Computed values

rev-vdW-DF2 predicts that an antiparallel bilayer of HfS2 on H-MoTe2 in AbA CbA stacking (atomic planes listed from the bottom, A/B/C for anions, layers strained to share one in-plane unit cell) (remark: not checked against measurements; rough, as the gap is nearly or fully closed; sensitive to the choice of valence shells) has a total energy referenced to the AbA BaC-stacked structure of -14.21 meV per unit cell and a van der Waals gap (distance between facing atomic planes) of 3.156 Å.